Computed values

compound	space group	theory	R(450 nm) [%]	R(550 nm) [%]	R(633 nm) [%]	R(650 nm) [%]
NbNiZn	P-62m	r2SCAN	57	57	57	58
Mg5Hf	P4/mmm	r2SCAN	81	81	80	78
Hf3Si	#139	r2SCAN	50	50	54	55
MgRhAl11	C2/m	r2SCAN	77	78	78	78
BaMgAgAs2	#119	r2SCAN	35	34	31	30
RbTh2Se6	Immm	r2SCAN+rVV10	22	28	33	34
La2ZrIr4Ga3	#115	r2SCAN	48	48	47	48
La4GeSbSe2	#10	r2SCAN+rVV10	33	30	29	30
Mg4Ni	#72	r2SCAN	75	71	74	74
TlSb	#12	r2SCAN+rVV10	61	58	55	54
CaMgPd5P2	P4/mmm	r2SCAN	57	62	67	67
AgPdTe4	#10	r2SCAN+rVV10	73	73	74	74
Zr2Ni2Rh4B	#139	r2SCAN	56	55	55	55
Sr2Ir4ZnGa3	#115	r2SCAN	55	57	56	57
IrAuZn2	#139	r2SCAN	49	57	60	60
Mg3Cu2Al	#227	r2SCAN	74	79	80	80
Mg2Zn7	#166	r2SCAN	77	74	73	74
MoPt3	#139	r2SCAN	65	68	66	65
Sr2PtSi3	#69	r2SCAN	35	36	37	37
Mg5NbIr6	#71	r2SCAN	52	54	55	54
YOsB2	#62	r2SCAN	44	48	49	49
WMoCo	#70	r2SCAN	57	60	61	61
TlMo3Se3	P63/m	r2SCAN+rVV10	44	46	41	40
CoPd2	#71	r2SCAN	63	67	68	68